Computed values

[rev-vdW-DF2] MoOCl₄* dissociation to MoOCl₃* + Cl* on B/Mo(321) with 16.2 B atoms/nm², 1.11 nm² cell (remark: this method missed its lab check on clean surfaces' barriers; the search may have missed a lower arrangement of the layer): transition-state energy referenced to the vapor-phase reactant = -3.85 eV, ΔETS relative to the clean surface (gas-phase reference for both) = 2.94 eV
[r2SCAN+rVV10//rev-vdW-DF2] the reaction Ru(C2H5)Cp(CO)2* → Ru(C2H5)(CO)2* + (Cp)* on Ru(0001) precovered with 3.1 C2H5 per nm², 1.59 nm² cell (remark: the same calculation in rev-vdW-DF2 missed its lab check on clean surfaces' barriers; the barrier may be too high, as the path starts above the reactants' lowest state; the path may rise further; any barrier to entering the layer is left out; only an estimate, as no saddle converged): transition-state energy referenced to the vapor-phase reactant = -2.41 eV